DFT results

[r2SCAN] Ti2Rh3Ir3 (Pmmm, No. 47), iridium-193 Mössbauer spectra: mean IS (vs. metallic Ir) = 1.01 mm/s
[r2SCAN] Co2NiIr2 (P-1, No. 2), iridium-193 Mössbauer spectra: mean IS (vs. metallic Ir) = 0.67 mm/s
[r2SCAN] ZrNbIr6 (P4/mmm, No. 123), iridium-193 Mössbauer spectra: mean IS (vs. metallic Ir) = 0.60 mm/s
[r2SCAN] Ir3Zn2 (R-3m, No. 166), iridium-193 Mössbauer spectra: mean IS (vs. metallic Ir) = -0.19 mm/s
[r2SCAN] LaIr2SnAs (P4/nmm), 193Ir Mössbauer spectrum: mean IS (vs. metallic Ir) = -0.32 mm/s
[r2SCAN] Y5Ir4In (P4/mmm, No. 123), iridium-193 Mössbauer spectra: mean IS (vs. metallic Ir) = 1.42 mm/s
[r2SCAN] Sr2TaIr4Ge3 (P-4m2, No. 115), iridium-193 Mössbauer spectra: mean IS (vs. metallic Ir) = 0.45 mm/s
[r2SCAN] NiIr4 (R-3m), 193Ir Mössbauer spectrum: mean IS (vs. metallic Ir) = 0.22 mm/s
[r2SCAN] Y2Rh3Ir3B4 (P2/m, No. 10), iridium-193 Mössbauer spectra: mean IS (vs. metallic Ir) = 0.23 mm/s
[r2SCAN] La2Ir3AuSi4 (P-4m2, No. 115), iridium-193 Mössbauer spectra: mean IS (vs. metallic Ir) = 0.70 mm/s
[r2SCAN] ZrTa4Ir5 (P4/mmm, No. 123), iridium-193 Mössbauer spectra: mean IS (vs. metallic Ir) = 0.96 mm/s
[r2SCAN] MoCrIr2 (Pmm2), 193Ir Mössbauer spectrum: mean IS (vs. metallic Ir) = 1.10 mm/s